First-principles data

According to DFT-LDA, NiSi2 (space group Pnnm) (remark: doubtful: it includes the strain energy of another functional's geometry) has a ΔE_f of -0.31 eV/atom. Experiment gives NiSi2 (Fm-3m) a formation enthalpy of -94.2 kJ/mol, or -0.325 eV/atom (298 K).

According to optPBE-vdW, monoclinic KRbN2F (space group C2/m, #12) has a ΔE_f of -1.30 eV/atom.

At the DFT (r2SCAN) level, rhombohedral RhNaSSe (space group R3m, #160) shows a ΔE_f of -0.87 eV/atom.

According to DFT (PBEsol), tetragonal AgPdY2 (space group P4/mmm, #123) has a ΔE_f of -0.60 eV/atom.

According to DFT-LDA, anticotunnite disodium sulfide (remark: doubtful: it includes the strain energy of another functional's geometry) has a ΔE_f of -1.12 eV/atom. Experimentally, Na2S (Fm-3m) has a formation enthalpy of -89.8 kcal/mol (291 K).

According to PET-OMAD-S (machine-learned potential), tetragonal Tl2CuAgS4 (space group I-4, #82) has a ΔE_f of -0.20 eV/atom.

At the optPBE-vdW level, monoclinic InTlCaCl4 (space group Cm, #8) shows a ΔE_f of -1.79 eV/atom.

According to SevenNet-0 (machine-learned potential), tetragonal CuNiIr (space group I4mm, #107) has a ΔE_f of 0.08 eV/atom.

At the r2SCAN+D3(BJ)-ATM level, rhombohedral MgRbN3O6 (space group R3, #146) shows a ΔE_f of -0.98 eV/atom.

According to r2SCAN+D3(BJ), trigonal NbTaSrBa3O9 (space group P3m1, #156) has a ΔE_f of -3.27 eV/atom.

At the MS1 level, orthorhombic Li2NaSe2S7 (space group Imm2, #44) (remark: doubtful: it includes the strain energy of another functional's geometry) shows a ΔE_f of -0.41 eV/atom.

At the DFT-LDA level, orthorhombic La5SbP4 (space group Immm, #71) (remark: doubtful: it includes the strain energy of another functional's geometry) shows a ΔE_f of -1.46 eV/atom.

At the mBEEF level, orthorhombic Hf4ON (space group Cmmm, #65) (remark: doubtful: it includes the strain energy of another functional's geometry) shows a ΔE_f of -1.53 eV/atom.

At the DFT (r2SCAN) level, monoclinic ScYLi2S4 (space group P2/m, #10) shows a ΔE_f of -2.09 eV/atom.

At the DFT (PBEsol) level, Sc2Ni2GeSi (space group P-6m2) shows a ΔE_f of -0.84 eV/atom.

According to DFT-LDA, trigonal AlZn2Sc3 (space group P-3m1, #164) has a ΔE_f of -0.40 eV/atom.

According to hybrid DFT (HSE06), rhombohedral Mo2HfSi2C5 (space group R3m, #160) has a ΔE_f of 0.27 eV/atom.

According to hybrid DFT (HSE06), hexagonal BeKSb (space group P-6m2, #187) has a ΔE_f of -0.30 eV/atom.

According to DFT (r2SCAN), monoclinic PtWS2Se2 (space group C2/m, #12) (remark: doubtful: it includes the strain energy of another functional's geometry) has a ΔE_f of -0.32 eV/atom.

According to DFT (PBEsol), rhombohedral ZnLi4N2 (space group R-3m, #166) has a ΔE_f of -0.45 eV/atom.

According to DFT (PBEsol), monoclinic Zn3Mg3S2Te2Se2 (space group Cm, #8) has a ΔE_f of -0.83 eV/atom.

At the DFT-LDA level, SnZnS2 (space group R-3m) shows a ΔE_f of -0.52 eV/atom.

At the OFR2 level, cubic ZnBe3Te4 (space group P-43m, #215) shows a ΔE_f of -0.44 eV/atom.

At the DFT (PBEsol) level, rhombohedral CdPb4Se5 (space group R-3m, #166) shows a ΔE_f of -0.52 eV/atom.